Y3AlO in Pm-3m by MS2 (remark: doubtful: it includes the strain energy of another functional's geometry) → E_f -1.43 eV atom⁻¹
Zr2VCN in C2 by DFT (LDA) → mean atomic volume 12.7 Å³ per atom
Rb2CdF6 (rubidium cadmium fluoride) in Fm-3m, no. 225 by vdW-DF-cx → mean atomic volume 18.1 Å³ per atom
La2IrAg intermetallic in R3m, no. 160 by DFT-PBEsol → C44 26.27 GPa, ν (Hill average) 0.344, polycrystalline longitudinal sound velocity 3.100 km/s, polycrystalline transverse sound velocity 1.511 km/s, elastic-constant Debye temperature TD 166.8 K
In5GaP6 (indium gallium phosphide) in P3m1, no. 156 by DFT-r2SCAN → frequency of the lowest Γ-point optical mode (negative values denote imaginary frequencies) 36.34 cm^-1, lattice thermal conductivity at 300 K, averaged over x, y and z 40.18 W m⁻¹ K⁻¹, lattice contribution to the thermal conductivity normal to the c axis at 300 K 43.10 W m⁻¹ K⁻¹, orientation-averaged phonon thermal conductivity at 300 K for isotopically pure material 40.61 W m⁻¹ K⁻¹
Sc3Pd2Zn3 intermetallic in P-62m, no. 189 by r2SCAN+SOC → average DOS within approximately ±0.2 eV of the Fermi level 0.593 states/eV per atom
NiAu2Zn intermetallic in P4/mmm, no. 123 by WC → mean atomic volume 14.6 Å³ per atom
Cu2ZnSnSe2Te2 in Fmm2, no. 42 by DFT (LDA) → E_f -0.13 eV atom⁻¹
NbWMo2Si8 (niobium tungsten molybdenum silicide) in P4/mmm, no. 123 by DFT-PBEsol (remark: without LO-TO splitting) → highest optical phonon frequency at Γ 432 cm^-1
Sr2SH2 in P-3m1, no. 164 by DFT (LDA) → harmonic average of the effective mass of holes over crystal directions 0.532 m0
BaSrCl4 (barium strontium chloride) in R-3m, no. 166 by DFT-r2SCAN → mean atomic volume 30.7 Å³ per atom
TiAlB4 (titanium aluminum boride) in P6/mmm, no. 191, (1+1) SL by DFT-PBEsol → E_f -0.53 eV atom⁻¹
Pd4ZnCuAl2 in Cmmm by DFT-PBEsol → E_f -0.69 eV atom⁻¹
sulfuryl dichloride (SO2Cl2) in Fdd2, no. 43, at p = 6 GPa by vdW-DF-cx → mean atomic volume 16.3 Å³ per atom
Sr2OI2 in Ibam, no. 72, (100) biaxial strain, ε∥ = +2%, ε⊥ = 0 by DFT-PBEsol → low-frequency dielectric constant 12.1
Ga3AlPAs3 in Pmm2, no. 25, uniaxially strained by +0.75% along [010] by DFT-HSE06 → computed energy band gap 1.83 eV
Ca4SSe3 in Cmmm by AM05 → computed min. direct gap 2.027 eV
HfSn2S6 in P-31m, on the lattice of HfTi2S6 by HSE06+D3(BJ) (remark: without LO-TO splitting) → highest optical phonon frequency at Γ 389 cm^-1
Ba4CdTe5 (barium cadmium telluride) in I4/mmm, no. 139 by DFT-HSE06 → mean atomic volume 41.0 Å³ per atom
MgRh2O6 (magnesium rhodium oxide) in P-31m, no. 162 by r2SCAN+SOC → average DOS within approximately ±0.2 eV of the Fermi level 0.865 states/eV per atom
SrMg4S5 (strontium magnesium sulfide) in C2/m, no. 12 by DFT-r2SCAN → mean atomic volume 19.6 Å³ per atom
Ta3GaC2 (tantalum gallium carbide) in P6_3/mmc, no. 194 by DFT-r2SCAN → average DOS within approximately ±0.4 eV of the Fermi level 0.200 states/eV per atom
hexagonal InGaO3, -2.25% [11-20] uniaxial strain, lateral dimensions fixed by DFT-HSE06 → computed min. direct gap 3.724 eV; vs experimental value: unstrained InGaO3 (β-Ga2O3 type, C2/m): band gap 3.3 eV (approximate)
Nb2Ni4Al3Ge3 in I4/mmm by DFT-HSE06 → mean atomic volume 13.4 Å³ per atom